Cd₂Mn in Immm, #71 (double counting: fixed, bands: r2scan, kelvin: 600) was studied in r2SCAN+DMFT at 600 K with a fixed double counting, paramagnetic, with an assumed rate for phonons, where its ρ(T = 600 K) calculated within DMFT equals 102 μΩ·cm and its Seebeck coefficient S at T = 600 K from dynamical mean-field theory equals 24 μV/K.
tin selenide (SnSe) in Pbca, #61 was studied in HSE06 hybrid DFT, where its theoretical Eg equals 1.43 eV. Experimentally, SnSe (orthorhombic distorted rocksalt) has a band gap of 0.9 eV.
Within r2SCAN meta-GGA, K5TaO4 in P4/nbm is found to have a mass density of 2.65 g/cm3, a formation energy with respect to competing phases of 85 meV per atom, a cohesive energy per atom of 4.23 eV per atom and a Fermi-level density of states of 0.16 per eV per atom.
Ge₂I₂Te in R3̄m, #166 was studied in r2SCAN+D4, where its magnetic moment equals 0.00 μB per atom.
Cu₅Pd₄SrZn₄ in I4/mcm, #140 was studied in phonons alone in r2SCAN, at 300 K, where its r2SCAN electron mean free path at 300 K equals 16.9 nm.
AlBP₂ in I4̄2d, #122 was studied in HSE06 hybrid DFT, where its hole Fermi surface complexity factor (HSE06) equals 2.3, its smallest principal hole effective mass (HSE06) equals 0.50 m0, its largest eigenvalue of the HSE06 hole effective mass tensor equals 0.55 m0, its smallest HSE06 direct gap between the top two valence bands near the band edge equals 0.01 eV, its assured hole Fermi surface complexity factor (HSE06) equals 2.3 and its assured m*_DOS,h (HSE06) equals 0.94 m0.
OZr₂(111) in Pnnm, #58 was studied in r2SCAN meta-GGA, where its γ_surf equals 1.70 J/m².
B₅CMg₃ in R32, #155 was studied in anisotropic Eliashberg theory in r2SCAN, where its superconducting transition temperature from anisotropic Eliashberg theory in r2SCAN, including any correction for spin-orbit coupling equals 0.0 K.
ErHSe in P6̄m2, #187 was studied in r2SCAN meta-GGA, where its E_f equals -1.65 eV per atom.
Within r2SCAN meta-GGA, C₁₂Ta₅Ti₁₀(21̄1̄3) in P31m, #157 is found to have a γ_surf of 2.10 J/m².
zinc blende tin carbide in F4̄3m, #216 was studied in HSE06 hybrid DFT, where its magnetic moment equals 0.00 μB per atom.
Within r2SCAN+U, the (0001) surface of layered LiCoO2 in R-3m (no spin) is found to have a γ_surf of 1.26 J/m².
BC₂Sc₂ in I4/mmm, #139 was studied in DFT (PBEsol), where its magnetic moment equals 0.00 μB per atom.
Within r2SCAN meta-GGA, SrFe2Si2 in I4/mmm is found to have a shear modulus G of 54 GPa and a Young's modulus E of 122 GPa.
Within r2SCAN, from the optical spectrum, AgCd7Ga27Al5N32 in P3m1 (wavelength: 555, thickness: 200) is found to have a conduction-electron plasma energy of 2.21 eV.
Within Boltzmann equation in r2SCAN+rVV10, HgSn₆ in Cmcm, #63 (temperature: 300) is found to have an isotropic average of the lattice thermal conductivity tensor at 300 K (Boltzmann transport, r2SCAN meta-GGA) of 1.39 W/(m K), a lattice contribution to the thermal conductivity along the least conducting axis at 300 K, calculated by solving the BTE with the r²SCAN functional of 0.82 W/(m K), a κL,max/κL,min at 300 K (r2SCAN, BTE) of 2.46, a mode-averaged phonon linewidth normalized by frequency at 300 K in r2SCAN with van der Waals corrections of 4.5 % and a fractional contribution of intermode tunnelling to κph at T = 300 K from the phonon Boltzmann equation in r2SCAN of 5.62 %.
Within strained cells' levels (r2SCAN, without spin-orbit coupling), Au2S in Pn-3m (temperature: 600, bands: hse06, carriers: holes, doping: 19) is found to have a DP constant for holes of 2.9 eV.
Within r2SCAN meta-GGA, B₄HoRu₂Y in Pmn2₁, #31 is found to have a r2SCAN logarithmically averaged phonon energy ħω_log of 25.1 meV, a London magnetic penetration depth of the defect-free crystal from r2SCAN of 139 nm, an intrinsic coherence length ξ0 from r²SCAN of 4 nm, a superconducting gap variation over the Fermi surface (r2SCAN) of 46 %, an electron–phonon coupling constant times mean square phonon energy in r2SCAN of 1617 meV² and a μ₀H_c(0 K) of 390 mT.
HfTi5Sb2 in P-4m2 was studied in r2SCAN meta-GGA, where its magnetic moment equals 0.58 μB per atom.
lithium metathiogermanate (Li₂GeS₃) in Cmc2₁, #36 was studied in HSE06 hybrid DFT, where its theoretical Eg equals 3.50 eV.
Within r2SCAN meta-GGA, O₅Rb₃Re in P2₁/c, #14 is found to have a magnetic moment of 0.00 μB per atom.
Within r2SCAN+rVV10, Cd2Sb2O4IBr in Pm is found to have a theoretical Eg of 2.14 eV.
anatase HfO2 in I41/amd (temperature: 300) was studied in r2SCAN meta-GGA, where its LTC in the direction of easiest heat flow at 300 K from the phonon Boltzmann equation at the r2SCAN level equals 20.04 W/(m K), its κL (avg., isotopically pure, 300 K, r2SCAN-BTE) equals 16.69 W/(m K), its four-phonon contribution to the total scattering rate of heat-carrying phonons at 300 K (BTE, r2SCAN) equals 8.5 %, its κ-weighted median phonon MFP (r2SCAN, BTE, 300 K) equals 39.6 nm, its a-axis lattice thermal conductivity at 300 K (r2SCAN, phonon BTE) equals 20.04 W/(m K) and its b-axis lattice thermal conductivity at 300 K from the Boltzmann transport equation with r2SCAN equals 20.04 W/(m K). As measured, HfO2 (phase not stated) has a thermal conductivity of 1.14 W/(m K) (298 to 698 K).
CsK3ZnO3 in Cc was studied in r2SCAN meta-GGA, where its E_f equals -1.35 eV per atom.